{"formula": "tetragonal BaPbSe2", "sg": "P4/mmm, tetragonal", "xc": "PBEsol", "remark": "doubtful", "highest zone-centre vibration of the computed cell [cm⁻¹]": 154.8}
{"formula": "orthorhombic NaLiS", "sg": "Imm2, orthorhombic", "xc": "PBEsol", "highest zone-centre vibration of the computed cell [cm⁻¹]": 328.2, "energy of mixing from Li2S and Na2S in the Fm-3m structure [meV/atom]": 74.52}